First-principles data

| Crystal | System | Theory | Remark | Result |
|---|---|---|---|---|
| Si₀.₅Ge₀.₅(100)-(2×1) with one Cl per dimer atom | etch step (*Si)SiCl3 + Cl(g) → *Si• + SiCl4(g) (Cl• breaking the last Si-Si back bond; once the site has reacted with 2 Cl2), in-plane supercell area: 1.22 nm2 | transition-state theory on HSE06-D3(BJ)//r2SCAN+rVV10 | this method missed its lab check on barriers; includes the strain of a crowded layer; one random arrangement of the alloy; semilocal DFT tends to lower or remove radicals' barriers; without the halogen atom's spin-orbit coupling | lg(r/s⁻¹) per free surface site at 25 °C, starting from the gas at a pressure of 1 Torr -1.1; lg(r/s⁻¹) per free surface site at 250 °C, starting from the gas at a pressure of 1 Torr 1.2; lg(r/s⁻¹) per free surface site at 600 °C, starting from the gas at a pressure of 1 Torr 2.4 |
| bixbyite In₂O₃ | Bᵢ, q = +3 | r2SCAN meta-GGA | - | separation between the boron atom and each of its 2 nearest oxygen atoms 1.47 Å; stretching force constant between boron and each of its 2 nearest oxygen atoms 11.1 eV/Å²; d(B–O) for the 3rd–4th nearest O atoms 1.51 Å; B–O bond-stretching force constant k (3rd–4th closest O atoms) 7.0 eV/Å²; nearest-neighbor B–In distance 2.66 Å; k_stretch(B–In) for the nearest In 5.3 eV/Å² |
| Al(CH3)F2 adsorbed on Al-terminated Al3Ta(110) | - | rev-vdW-DF2 | - | shortest Al–Ta bond length between adsorbate and surface 2.81 Å; shortest Al(adsorbate)–Al(surface) bond length 2.87 Å; shortest F–Al bond length between adsorbate and surface 1.89 Å; length of the Al–C bond in the adsorbed state 1.96 Å; length of the C–H bond in the adsorbed state 1.10 Å; length of the Al–F bond in the adsorbed state 1.86 Å |
| amorphous InGaZnO4 of low density (5.53 g/cm³) | O atom (bonded to 1 In, 1 Ga and 2 Zn at 1.86 to 2.18 Å), defect-free, quenched sample 6 | r2SCAN with semicore states | such values missed their lab check; a learned potential made the glass | ¹⁷O quadrupolar coupling constant C_Q -2.57 MHz |